Simulation summary

r2SCAN-D4/SMD//B3LYP-D4 with no outer waters predicts that the aqueous conversion of [Ce(NO3)(H2O)8]³⁺ (tricapped trigonal prismatic, singlet, ligand bound by 1 O) to [Ce(NO3)(H2O)6]³⁺ (dodecahedral, singlet, ligand bound by 2 O) (balanced by liquid water; ligand, in any protonation state: nitrate) (remark: not checked against measurements) has a standard Gibbs energy change at 25 °C of -3.9 kJ/mol. ωB97M-V/SMD//B3LYP-D4 with 12 explicit outer waters and a learned potential's vibrations predicts that the aqueous conversion of [SrBr(H2O)7]⁺ (square antiprismatic, singlet) to [SrBr(H2O)6]⁺ (pentagonal bipyramidal, singlet) (balanced by liquid water) (remark: not checked against measurements; unsure by about 10 kJ/mol) has a standard Gibbs energy change at 25 °C of 0.0 kJ/mol. ωB97M-V/SMD//B3LYP-D4 with no outer waters predicts that the aqueous conversion of [Cu(C3H4N2)3(H2O)2]²⁺ (square pyramidal, doublet, ligand bound by 3 ring N, protonated at ring N ×3) to [Cu(C3H4N2)3(H2O)]²⁺ (square planar, doublet, ligand bound by 3 ring N, protonated at ring N ×3) (balanced by liquid water; ligand, in any protonation state: imidazole) (remark: not checked against measurements) has a standard Gibbs energy change at 25 °C of 12.2 kJ/mol. LC-ωPBE-D3(BJ)/SMD//B3LYP-D4 with no outer waters gives the aqueous conversion of [Ga(C2H3N3)2(OH)(H2O)3]²⁺ (octahedral, singlet, ligand bound by 2 ring N, protonated at ring N ×2) to [Ga(C2H3N3)2(OH)(H2O)2]²⁺ (trigonal bipyramidal, singlet, ligand bound by 2 ring N, protonated at ring N ×2) (balanced by liquid water; ligand, in any protonation state: 1,2,4-triazole) (remark: not checked against measurements) a standard Gibbs energy change at 25 °C of 3.8 kJ/mol. LC-ωPBE-D3(BJ)/SMD//B3LYP-D4 with no outer waters gives the aqueous conversion of [Hf(C5H7NO4)(OH)2(H2O)2] (distorted pentagonal bipyramidal, singlet, ligand bound by 1 amine N and 2 carboxyl O) to [Hf(C5H8NO4)(OH)3(H2O)] (octahedral, singlet, ligand bound by 2 carboxyl O, protonated at amine N) (balanced by liquid water; ligand, in any protonation state: L-glutamate) (remark: not checked against measurements) a standard Gibbs energy change at 25 °C of 4.0 kJ/mol. ωB97M-V/SMD//B3LYP-D4 with no outer waters predicts that the aqueous conversion of [Cu(NO3)3(H2O)2]⁻ (square pyramidal, doublet, ligand bound by 3 O) to [Cu(NO3)3(H2O)]⁻ (octahedral, doublet, ligand bound by 5 O) (balanced by liquid water; ligand, in any protonation state: nitrate) (remark: not checked against measurements) has a standard Gibbs energy change at 25 °C of 1.9 kJ/mol. r2SCAN-D4/SMD//B3LYP-D4 with no outer waters predicts that the aqueous conversion of [Pb(C3H4N2)2(H2O)2]²⁺ (distorted seesaw, singlet, ligand bound by 2 ring N, protonated at ring N ×2) to [Pb(C3H4N2)2(H2O)3]²⁺ (square pyramidal, singlet, ligand bound by 2 ring N, protonated at ring N ×2) (balanced by liquid water; ligand, in any protonation state: imidazole) (remark: not checked against measurements) has a standard Gibbs energy change at 25 °C of 3.3 kJ/mol. r2SCAN-D4/SMD//B3LYP-D4 with no outer waters gives the aqueous conversion of [Fe(C3H3O4)(H2O)5]⁺ (octahedral, quintet, ligand bound by 1 carboxyl O, protonated at carboxyl O) to [Fe(C3H3O4)(H2O)3]⁺ (trigonal bipyramidal, quintet, ligand bound by 2 carboxyl O, protonated at carboxyl O) (balanced by liquid water; ligand, in any protonation state: malonate) (remark: not checked against measurements) a standard Gibbs energy change at 25 °C of 10.7 kJ/mol.